Within rSCAN, trigonal TiSi<sub>3</sub>C<sub>4</sub> in P3m1 is found to have a mean atomic volume of 11 A^3/atom.